According to HSE06, ScAgGe (P$\bar{6}$m2) has an electronic density of states near the Fermi level (within about 0.4 eV) of 0.222 states/eV per atom. According to r2SCAN, the (100) face of BaFe$_{2}$Se$_{4}$ (I4/m) (11.5 Å thick film) (remark: doubtful) has a surface energy per unit area of -0.63 J/m2. At the PBEsol level, K substituting for Na in NaAgF6 (R-3) (1 in 4) shows an energy of substitution of -0.34 eV. According to WC, W2RuCuAl4 (Pmm2) has an electronic density of states near the Fermi level (within about 0.4 eV) of 0.536 states/eV per atom. According to PBEsol, Ti3Ni4Zn (C2/m) has a cell length a of 7.188 Å, a unit-cell parameter b of 4.153 Å, a lattice parameter c of 7.227 Å, a ρ of 7.242 g/cm^3, an average nearest-neighbor distance of 2.489 Å and a mean separation ⟨d⟩ between nickel and its 8 closest neighbors of 2.552 Å. According to vdW-DF, the (110) surface of BaAu2 (I41/amd) (6.3 Å film) has an electronic density of states near the Fermi level (within about 0.2 eV) of 0.169 states/eV per atom. According to r2SCAN, a vanadium substitutional on titanium in ScHf$_{2}$Zr$_{4}$Ti (P4/mmm) (1 out of 4) (remark: doubtful: the cells may be in different spin or electronic states, so their differences needn't come from the stated change) has an energy of substitution of 0.35 eV. At the r2SCAN level, a $\mathrm{S_{F}}$ center in Rb$_{2}$OsF$_{2}$Br$_{4}$ (C2/m) (1 out of 8) shows a total magnetic moment per cell of 7 μB and a highest spin moment of any atom of 1.143 μB. According to HSE06, the (001) face of tin dioxide (Pnma) (11.3 Å thick film) has a surface energy per unit area of 0.79 J/m2. According to r2SCAN, Co$_{2}$NiAl (I$\bar{4}$m2) (remark: doubtful: it includes the strain energy of another functional's geometry) has an enthalpy of formation of -0.25 eV per atom. At the optPBE-vdW level, a $\mathrm{Pb_{In}}$ center (6-fold site) in NiIn$_{3}$ (P4$_{2}$/mnm) (1 out of 24) (remark: doubtful: it includes the strain energy of another functional's geometry) shows an energy of substitution of 0.48 eV. At the r2SCAN+SOC level, a $\mathrm{Al_{Nb}}$ center in niobium (1 out of 32) shows an energy of substitution of -0.85 eV. According to r2SCAN, NaAgAl2Se4 (I-4) has an enthalpy of formation of -0.97 eV per atom. According to PET-OMAD-S (machine-learned potential), a $\mathrm{Zn_{Si}}$ center (5-fold site) in Ba$_{2}$Au$_{4}$AgSi$_{3}$ (C222) (1 out of 9) has an energy of substitution of -0.03 eV. At the MACE-MPA-0 (machine-learned potential) level, a neutral Sn vacancy in PtSnTe (Pca21) (24-atom cell, from the pure elements) shows a defect formation energy of 2.57 eV. According to HSE06, the (010) surface of PdNi3 (C2/m) (5.2 Å film) (remark: doubtful: it includes the strain energy of another functional's geometry) has a surface energy per unit area of 1.73 J/m2. At the HSE06 level, a neutral $\mathrm{V_{Se}}$ center in Pd$_{2}$AgSe$_{4}$ (Fd$\bar{3}$m) (56-atom supercell) shows an electronic density of states near the Fermi level (within about 0.4 eV) of 0.356 states/eV per atom. At the r2SCAN level, the (111) face of Co$_{8}$N (Fm$\bar{3}$m) (4.1 Å thick film) (remark: doubtful: it includes the strain energy of another functional's geometry) shows a surface energy per unit area of 2.29 J/m2. At the HSE06 level, a neutral $\mathrm{Sr_{i}}$ center in Ba$_{2}$SrPd$_{9}$ (C2/m) (36-site supercell, all Δμ = 0 relative to the elemental phases) (remark: doubtful: it includes the strain energy of another functional's geometry) shows a defect formation energy of 0.70 eV. At the r2SCAN level, a neutral Si-on-Li antisite in Li2SrSiO4 (I-42m) (32-atom cell) shows a mean outward relaxation of the nearest neighbours around the defect of 0.311 Å and a maximum change in position of a host atom of 0.883 Å. At the optB86b-vdW level, the (11$\bar{2}$0) face of ZrInSeS (R3m) (5.4 Å thick film) (remark: doubtful: it includes the strain energy of another functional's geometry) shows a surface energy per unit area of 0.73 J/m2. At the LDA level, the (110) surface of V4MoIr5 (P4/mmm) (5.8 Å film) shows an electronic density of states near the Fermi level (within about 0.2 eV) of 1.214 states/eV per atom. At the PBEsol+D3(BJ) level, the (001) face of pyrite-type lead dioxide (5.4 Å thick film) shows an ionization potential of 7.22 eV. According to r2SCAN+SOC, the (110) face of LaYRuCu (F$\bar{4}$3m) (4.9 Å thick film) has an electronic density of states near the Fermi level (within about 0.2 eV) of 0.673 states/eV per atom. At the PBEsol level, Cs$_{2}$InBr$_{3}$Cl$_{2}$ (Cm) shows a compression modulus of 9 GPa. At the PBEsol+D3 level, a neutral $\mathrm{V_{As}}$ center (site 1 of 3) in Al$_{6}$PAs$_{5}$ (P$\bar{4}$m2) (48-atom supercell) shows a highest spin moment of any atom of 0.175 μB. At the r2SCAN+D3(BJ) level, a $\mathrm{Bi_{Se}}$ center (site 6 of 9) in Ti$_{2}$Sn$_{3}$SSe$_{9}$ (P1) (1 out of 18) shows an electronic density of states near the Fermi level (within about 0.4 eV) of 0.206 states/eV per atom. At the PBEsol level, CdPtSi (Pnma) shows a volume per atom of 16.5 Å³ per atom. At the HISS level, a $\mathrm{Ni_{Al}}$ center (site 1 of 3) in Ca$_{2}$Pt$_{3}$CuAl$_{4}$ (C222) (1 out of 12) shows an electronic density of states near the Fermi level (within about 0.4 eV) of 0.339 states/eV per atom. At the HSE06 level, Se substituting for Te in ScPd5Te (P4/mmm) (1 in 4) shows an electronic density of states near the Fermi level (within about 0.4 eV) of 0.260 states/eV per atom. According to r2SCAN, Rh3Ni (Pmmm) has a polycrystalline transverse sound velocity of 3.370 km s⁻¹ and a Debye characteristic temperature from elastic data of 475.9 K. At the HSE06+D3(BJ) level, a $\mathrm{Sn_{Bi}}$ center (site 4 of 5) in Bi$_{5}$SbTe$_{9}$ (P3m1) (1 out of 15) shows a theoretical maximum gap around the Fermi energy of 0.479 eV and a theoretical energy gap between occupied and unoccupied states of 0.000 eV.